SOGGA11 predicts that the Sr-Ca-Pd-Ir compound Sr4Ca6Pd3Ir in P1 (remark: doubtful: it includes the strain energy of another functional's geometry) has an energy of mixing from Sr2Ca3Ir2 and Sr2Ca3Pd2 in the C2/m structure of -11.64 meV/atom.